bare Ru(0001) versus amorphous SiO2 with 4.1 OH per nm², initial uptake of (1-ethyl-1,4-cyclohexadiene)(ethylbenzene)ruthenium after the inhibitor aniline (100 Pa; a layer with a one-molecule gap in each cell wherever it stays), precursor at 10 Pa
functional: transition-state theory on optB88-vdW//r²SCAN+rVV10 (no better than guessing on published processes)
remark: r2SCAN+rVV10 missed its lab check on sticking probabilities; first steps on ideal surfaces, not a film's selectivity; one patch of a glass that a learned potential made; the limits are for a further step that takes 1 s or no time; the reference surface relaxed to a lower form; the slab has a lower form; this approach missed its lab check on selectivity; uptake on Ru(0001) may be too high; uptake on SiO2 is rough
lower bound on the orders of magnitude by which uptake is faster on Ru(0001) than on SiO₂ at 250 °C: 0.0
lower bound on the orders of magnitude by which uptake is faster on Ru(0001) than on SiO₂ at 350 °C: 0.0
upper limit of log10 of the uptake rate on Ru(0001) over that on SiO₂ at 250 °C: 4.6
upper limit of log10 of the uptake rate on Ru(0001) over that on SiO₂ at 350 °C: 5.8